First-principles data

Be8S3Se7Zn2 (space group No. 3); r2SCAN+rVV10 (remark: no self-trapped carrier was found); self-trapping energy for holes 0.00 eV